Calculated properties

r2SCAN+rVV10 run on rearranged OH-terminated amorphous InGaZnO₄ after adsorption of 6.9 HF/nm², surface unit cell of 1.16 nm² (remark: a rebuilt layer, which a real surface needn't reach; from a provisional projection; one patch of a glass that a learned potential made) finished: avg. ICOHP (In–O back bonds, intact), before modification, surface In binding 1 added F = -3.98 eV, back-bond strength as mean ICOHP after modification, intact In–O bonds of surface In bonded to 1 added F = -3.51 eV
r2SCAN+rVV10 run on hydroxylated anatase TiO₂(001), with 4.7 terminal OH per nm², after replacing 4.7 OH per nm² by Br, surface unit cell of 1.28 nm² (remark: from a provisional projection) finished: avg. ICOHP (Ti–O back bonds, intact), before modification, surface Ti binding 1 added Br = -4.52 eV, back-bond strength as mean ICOHP after modification, intact Ti–O bonds of surface Ti bonded to 1 added Br = -4.57 eV
r2SCAN+rVV10 run on initially bare amorphous HfO₂ slab with 5.0 O/nm² removed and 2 Br added in place of each, surface unit cell of 1.20 nm² (remark: a rebuilt layer, which a real surface needn't reach; from a provisional projection; one patch of a glass that a learned potential made) finished: avg. ICOHP (Hf–O back bonds, intact), before modification, surface Hf binding 1 added Br = -4.39 eV, back-bond strength as mean ICOHP after modification, intact Hf–O bonds of surface Hf bonded to 1 added Br = -4.70 eV
r2SCAN+rVV10 run on initially bare (110) surface of RuO₂ after replacing 0.9 O per nm² with 2 Cl each, surface unit cell of 1.18 nm² (remark: from a provisional projection) finished: avg. ICOHP (Ru–O back bonds, intact), before modification, surface Ru binding 1 added Cl = -4.02 eV, back-bond strength as mean ICOHP after modification, intact Ru–O bonds of surface Ru bonded to 1 added Cl = -3.99 eV
r2SCAN+rVV10 run on initially bare bixbyite In₂O₃(111) surface after replacement of 5.1 O/nm² with F (2 F per O replaced), surface unit cell of 1.78 nm² (remark: a rebuilt layer, which a real surface needn't reach; from a provisional projection) finished: avg. ICOHP (In–O back bonds, intact), before modification, surface In binding 1 added F = -3.43 eV, back-bond strength as mean ICOHP after modification, intact In–O bonds of surface In bonded to 1 added F = -3.67 eV
r2SCAN+rVV10 run on rearranged bare β-Ga₂O₃(010) after hydrogen adsorption to a coverage of 10.2 nm⁻², surface unit cell of 1.37 nm² (remark: a rebuilt layer, which a real surface needn't reach; from a provisional projection) finished: avg. ICOHP (Ga–O back bonds, intact), before modification, surface Ga binding 1 added H = -4.67 eV, back-bond strength as mean ICOHP after modification, intact Ga–O bonds of surface Ga bonded to 1 added H = -4.68 eV
r2SCAN+rVV10 run on hydroxyl-terminated MgO(111) slab (13.1 bridging OH/nm²) that has adsorbed 1.1 HF/nm², surface unit cell of 0.92 nm² (remark: a rebuilt layer, which a real surface needn't reach; from a provisional projection) finished: avg. ICOHP (Mg–O back bonds, intact), before modification, surface Mg binding 1 added F = -1.42 eV, back-bond strength as mean ICOHP after modification, intact Mg–O bonds of surface Mg bonded to 1 added F = -1.46 eV
r2SCAN+rVV10 run on initially bare α-quartz SiO2(0001), closed by siloxane bridges, after replacing 3.5 O per nm² by 2 F each, 1.44 nm² cell (remark: a rebuilt layer, which a real surface needn't reach; from a provisional projection) finished: avg. ICOHP (Si–O back bonds, intact), before modification, surface Si binding 1 added F = -9.12 eV, back-bond strength as mean ICOHP after modification, intact Si–O bonds of surface Si bonded to 1 added F = -9.09 eV
r2SCAN+rVV10 run on wurtzite ZnO(10-10) (initially clean) at a coverage of 6.0 HBr/nm², surface unit cell of 1.34 nm² (remark: a rebuilt layer, which a real surface needn't reach; from a provisional projection) finished: avg. ICOHP (Zn–O back bonds, intact), before modification, surface Zn binding 1 added Br = -2.41 eV, back-bond strength as mean ICOHP after modification, intact Zn–O bonds of surface Zn bonded to 1 added Br = -1.78 eV
r2SCAN+rVV10 run on Mo(110), with half a layer of O in threefold hollows (2×1), after adsorbing 14.3 Cl per nm², 1.12 nm² cell (remark: a rebuilt layer, which a real surface needn't reach; from a provisional projection) finished: avg. ICOHP(Mo–O) before modification (intact back bonds, lifted surface Mo bound to 3 added Cl) = -3.89 eV, mean ICOHP after surface treatment for the intact molybdenum–oxygen back bonds of a lifted surface Mo attached to 3 added Cl = -7.87 eV
r2SCAN+rVV10 run on initially clean m-ZrO₂(-111) after O → 2 F exchange at 5.3 O sites per nm², surface unit cell of 1.33 nm² (remark: from a provisional projection) finished: avg. ICOHP (Zr–O back bonds, intact), before modification, surface Zr binding 2 added F = -4.10 eV, back-bond strength as mean ICOHP after modification, intact Zr–O bonds of surface Zr bonded to 2 added F = -4.12 eV
r2SCAN+rVV10 run on a rearranged form of amorphous Al2O3 with OH, after adsorbing 7.2 HF per nm², 1.11 nm² cell (remark: a rebuilt layer, which a real surface needn't reach; from a provisional projection; one patch of a glass that a learned potential made) finished: avg. ICOHP(Al–O) before modification (intact back bonds, lifted surface Al bound to 2 added F) = -4.61 eV, mean ICOHP after surface treatment for the intact aluminum–oxygen back bonds of a lifted surface Al attached to 2 added F = -5.63 eV
r2SCAN+rVV10 run on hydroxylated rutile SnO2(110), with 4.7 terminal OH and 4.7 bridging OH per nm², after replacing 7.0 OH per nm² by Cl, surface unit cell of 1.29 nm² (remark: from a provisional projection; sensitive to the slab's thickness) finished: avg. ICOHP (Sn–O back bonds, intact), before modification, surface Sn binding 1 added Cl = -4.64 eV, back-bond strength as mean ICOHP after modification, intact Sn–O bonds of surface Sn bonded to 1 added Cl = -4.63 eV